Computed values

Q: What does RPBE ΔSCF on r²SCAN+rVV10 geometries give for a surface Al atom (bonded to 4 Al, and to C of the adsorbate; 0.4 Å above the adsorbate-free surface's top heavy atom; one of 2 alike) beside the adsorbed product of the step Et* → CH2=CH2* + H* (earlier: Et is adsorbed alone) on clean Al(111) surface (coverage 0.91 per nm²) (remark: its lab check passed, but had no case like this; the product may have lower forms)?
A: The core-level Al 2p3/2 binding energy (from the Fermi level, calibrated to one measured line) is 72.66 eV and the core-level Al 2p3/2 binding-energy shift (relative to the substrate's own line) is 0.02 eV.

Task: estimate the HSE06 ΔSCF on r²SCAN+rVV10 geometries result for a surface Al atom (bonded to 3 O, and to I of the adsorbate; 0.4 Å above the adsorbate-free surface's top heavy atom; one of 3 alike) beside intact adsorbed TiI4 on bare α-Al2O3(0001) (coverage 0.73 per nm²) (remark: its lab check passed, but had no case like this; partly dissociated, with a bond stretched by over 18%; its calibration, in a metal, may not carry over; at best metastable, as a reacted form is lower).
Answer: core-level Al 2p3/2 binding energy (from the vacuum level of the adsorbate-free surface, calibrated to one measured line) 78.71 eV

Q: What does PBEsol ΔSCF on r²SCAN+rVV10 geometries give for a surface Al atom (bonded to 3 N, and to F of the adsorbate; 1.7 Å below the adsorbate-free surface's top heavy atom) beside reacted CF2 (split into C (on Al and N) and 2 × F (on Al)) on AlN(0001), with three F for every four top Al atoms (coverage 1.00 per nm²) (remark: its lab check passed, but had no case like this; the slab has an unscreened polarization field; the slab's own field lowers the top's lines by roughly 0.55 eV against the substrate's; its calibration, in a metal, may not carry over; other products may be lower)?
A: The core-level Al 2p3/2 binding energy (from the vacuum level of the adsorbate-free surface, calibrated to one measured line) is 79.80 eV.